First-principles data

transition-state theory on RPBE with r²SCAN+rVV10's prefactor run on a single Ru adatom on Au(100) (remark: the same calculation in r2SCAN+rVV10 missed its lab check on barriers; the adatom is metastable, as it's lower once it enters or rearranges the surface; the prefactor is assumed, and may be tenfold off) finished: kex per path, adatom ↔ surface atom (T = 25 °C) = 8.7e+09 s⁻¹, kex per path, adatom ↔ surface atom (T = 100 °C) = 3.1e+10 s⁻¹, kex per path, adatom ↔ surface atom (T = 250 °C) = 1.3e+11 s⁻¹
PBEsol run on cubic aluminum (Al) in Fm-3m, (132) surface plane, non-reconstructed, misoriented from the (111) plane (remark: not checked against measurements) finished: surface energy γ = 1.2 J m-2; vs measured: Al (Fm-3m): mean surface energy 1.14 J/m² (at 23-32% of melting temperature, possibly oxidized surface, void annealing)
HSE06 run on α-Al2O3 in R-3c, vacancy of Al, charge +3, spin 2, about C1 symmetry (remark: a lower, rearranged state exists; the state is in doubt; the ground state is unsure) finished: total net spin on aluminum atoms = -0.07 electrons, total net spin on oxygen atoms = 4.07 electrons
PBEsol run on polar orthorhombic (Pca21) Hf0.5Zr0.5O2 with Ga on 3.12% of the cation sites and Ta on 3.12% of the cation sites, stress-free, one quasi-random Hf15Zr15GaTaO64 cell, uniform polarization reversal with oxygen crossing the cation planes, through Pbcm (remark: not checked against measurements) finished: barrier height for polarization switching = 148.2 meV per formula unit, E_reversed − E_initial (dopants fixed in place) = -0.5 meV per formula unit, c-axis spontaneous polarization, half the polarization change on switching = 69.4 μC/cm2
B3LYP-D4/C-PCM run on aqueous cleavage of the Si-O bond of Si(CH3)3-OSi(OH)3 (a cluster model of a silylated oxide or low-k film) by HF2⁻ with NH4⁺, 3 additional explicit water molecules, 1 M preassociated etchant, direct pathway without adduct formation (remark: this method missed its lab check) finished: Gibbs free energy at 25 °C of the upper point relative to the lower point (points taken from the ωB97M-V barrier) = 91.1 kJ mol⁻¹
r²SCAN ΔSCF on r²SCAN+rVV10 geometries run on clean Si(100)-p(2×2) with buckled dimers, Br atom (in Br3Ti; bonded to Ti, and to Si of the surface; one of 2 alike) of reacted TiBr4 (split into Br3Ti (on Si) and Br (on Si)), surface concentration Γ = 0.85 nm⁻² (remark: its lab check passed, but had no case like this; other products may be lower) finished: Br 3d5/2 core-electron binding energy (CEBE) from the adsorbate-free substrate's vacuum level on a scale anchored to one measured line = 74.92 eV
transition-state theory on HSE06-D3(BJ)//r²SCAN+rVV10 run on non-crystalline Si3N4 with areal densities of 4.3 F and 4.3 NH per square nanometre, reaction RuO4 → RuO3* + O* (with further changes of bonds, opening one of the surface's Si-N bonds), 1.16 nm² slab cell, gas phase at 10 Pa (remark: r2SCAN+rVV10 missed its lab check on sticking probabilities; a higher saddle may lie on the way; an unconfirmed saddle; an upper limit; its edge-sharing tetrahedra may be unusually reactive; one patch of a glass that a learned potential made; the slab has a lower form; with estimated vibrations) finished: kB T² d ln k/dT for the reaction from the adsorbed state at 250 °C = 1.21 eV, lg(k/s⁻¹) for the reaction starting from the adsorbed state, 250 °C = -0.5, log10 of the reverse rate constant in s⁻¹ at 250 °C = -14.1, log10 of the reaction probability per impingement at T = 250 °C = -10.7
r²SCAN+rVV10 run on organosilicate glass (SiCOH) with one methyl group to each Si (modelled as Si22C22O33H66), reaction Si-CH3 + H2O → Si-OH + CH4 of one molecule with one Si-CH3 bond, at one 1.84 Å bond picked as typical, with the attacked Si bonded to 3 O and 1 C, and the leaving C to 3 H and 1 Si at angles of 109°, 112° and 112° to the bond, before the molecule comes (remark: the glass is a bond-switching model) finished: attacked-Si Bader charge = 3.15 e, Bader effective charge of the departing C atom = -0.77 e